Cu diffusion along the coincidence interface of Ru(0001) with N-terminated WC-type TaN(0001), 16:13 heterointerface supercell, azimuthal angle 13.9°, misfit strain of 2.2% and 2.2% accommodated in TaN by DFT-PBEsol (remark: the same calculation in r2SCAN missed its lab check; an idealized interface; not relaxed in its magnetic state) → energy of substitutional Cu paired with an Ru-site vacancy, relative to the lowest-energy Cu state there 0.74 eV